Calculated properties

With GGA-PBEsol, we obtain for CaGe2 (I4/mmm) a crystallographic density D_x of 4.792 g/cm^3, an average nearest-neighbor distance ⟨d_NN⟩ of 2.822 Å, a unit-cell parameter a of 3.531 Å, a c of 10.30 Å and a min. NN distance for Ca of 3.079 Å. Calculations on tetragonal PbGeZr2O6 (P4/mmm, no. 123) with GGA-PBEsol yield a crystallographic density D_x of 6.656 g/cm^3, an average nearest-neighbor distance ⟨d_NN⟩ of 2.219 Å, a unit-cell parameter a of 4.115 Å, a c of 8.226 Å and a ⟨d⟩ from the Zr site to its 6 NNs of 2.057 Å. Calculations on AuBr (Fm-3m) with r²SCAN yield a crystallographic density D_x of 9.688 g/cm^3, an average nearest-neighbor distance ⟨d_NN⟩ of 2.874 Å, a unit-cell parameter a of 5.747 Å and a ⟨d⟩ from the Au site to its 6 NNs of 2.874 Å. Experiment gives AuBr (tetragonal) a density of 8.2 g/cm³ (298 K). With r²SCAN, we obtain for Li2SnTeO6 (R3) a crystallographic density D_x of 5.736 g/cm^3, an average nearest-neighbor distance ⟨d_NN⟩ of 1.942 Å, a unit-cell parameter a of 5.119 Å, a c of 13.63 Å and a ⟨d⟩ from the Sn site to its 6 NNs of 2.065 Å. With r²SCAN, we obtain for cryolite-type Na3YF6 (P21/c) a crystallographic density D_x of 3.248 g/cm^3, an average nearest-neighbor distance ⟨d_NN⟩ of 2.185 Å, a unit-cell parameter a of 5.710 Å, a lattice parameter b of 5.863 Å, a c of 9.899 Å and a β (conventional cell) of 123.0 degrees. With GGA-PBE, we obtain for CO2 (P6322) a crystallographic density D_x of 2.719 g/cm^3, an average nearest-neighbor distance ⟨d_NN⟩ of 1.388 Å, a unit-cell parameter a of 4.118 Å, a c of 7.324 Å and a ⟨d⟩ from the C site to its 4 NNs of 1.396 Å. When CO2 (cubic, Pa-3) is measured, the density is 1.56 g/cm³ (194 K). Calculations on tetragonal TeSe (I4/mmm, no. 139) with GGA-PBEsol yield a crystallographic density D_x of 6.535 g/cm^3, an average nearest-neighbor distance ⟨d_NN⟩ of 2.943 Å, a unit-cell parameter a of 8.447 Å and a c of 5.885 Å. With GGA-PBE, we obtain for trigonal HfNbN2 (P3m1, no. 156) a crystallographic density D_x of 8.837 g/cm^3, an average nearest-neighbor distance ⟨d_NN⟩ of 2.059 Å, a unit-cell parameter a of 3.320 Å and a c of 5.895 Å.